First-principles data

We ran r²SCAN+rVV10//rev-vdW-DF2 on (CH3)2NNH2(a) → CH3N(CH2)NH2(a) + H(a) on Ru(0001) precovered with 0.6 p-cymene/nm² (1.59 nm² cell, cymene: p-cymene) (remark: the same calculation in rev-vdW-DF2 missed its lab check on clean surfaces' barriers; any barrier to entering the layer is left out) and found that its TS energy vs. gas-phase reactant is -1.12 eV.

We ran optB88-vdW//rev-vdW-DF2 on bond cleavage in HCOOH* yielding COOH* and H* on the (211) facet of Rh after preadsorption of 1.7 C5H4Et per nm² (simulation cell of 1.78 nm² in the surface plane) (remark: the same calculation in rev-vdW-DF2 missed its lab check on clean surfaces' barriers; any barrier to entering the layer is left out) and found that its TS energy vs. gas-phase reactant is -0.82 eV.

We ran optB88-vdW//rev-vdW-DF2 on the elementary step (CH3)2NNH2* → N(CH3)2* + NH2* over Mo(110) in the presence of 3.6 preadsorbed PF3 species per nm² (simulation cell of 1.12 nm² in the surface plane) (remark: the same calculation in rev-vdW-DF2 missed its lab check on clean surfaces' barriers; any barrier to entering the layer is left out) and found that its TS energy vs. gas-phase reactant is -1.93 eV.

We ran r²SCAN+rVV10//rev-vdW-DF2 on the reaction Ir(EtCp)(chd)* → Ir(cyclo[CH2CHCHCHCHCH])(EtCp)* + H* on Ir(211) precovered with 7.7 NH per nm² (1.82 nm² cell, chd: 1,3-cyclohexadiene) (remark: the same calculation in rev-vdW-DF2 missed its lab check on clean surfaces' barriers) and found that its TS energy vs. gas-phase reactant is -1.94 eV.

We ran optB88-vdW//rev-vdW-DF2 on the dissociation of adsorbed Si2H6 into adsorbed SiH3SiH2 and H on Ni/Si-terminated NiSi(111) with 6.9 preadsorbed Cl atoms per nm² (simulation cell of 1.16 nm² in the surface plane) (remark: the same calculation in rev-vdW-DF2 missed its lab check on clean surfaces' barriers; the surface itself rearranges; any barrier to entering the layer is left out) and found that its TS energy vs. gas-phase reactant is -0.02 eV.

When the reaction Sc(Me-amd)Cp2* → ScCp2* + Me-amd* on Al/Sc-terminated Al3Sc(111) precovered with 2.0 (Cp) per nm² (2.03 nm² cell, Me-amd: N,N'-dimethylacetamidinate) is calculated with RPBE//rev-vdW-DF2 (remark: the barrier may be too high, as the path starts above the reactants' lowest state; the layer rearranges into a higher form than its reference, and a lower one may exist; DFT didn't follow the whole path), the TS energy vs. gas-phase reactant is 3.83 eV.

When the reaction Si3H8* → SiH3SiHSiH3* + H* on Si-terminated CoSi2(111) precovered with 3.6 CO per nm² (1.12 nm² cell) is calculated with rev-vdW-DF2 (remark: this method missed its lab check on clean surfaces' barriers; any barrier to entering the layer is left out), the TS energy vs. gas-phase reactant is 0.01 eV.